O4 Sn1 Ti1 in Cmmm by the study of doping limits (r2SCAN, against HSE06's band edges) => CBM energy minus n-type Fermi-level pinning energy -0.31 eV, p-type doping limit above the VBM 1.10 eV
Cd1 Cu2 S3 Se1 Sn1 in Cm by the study of doping limits (r2SCAN, against HSE06's band edges) => CBM energy minus n-type Fermi-level pinning energy 0.158 eV, p-type doping limit above the VBM 0.25 eV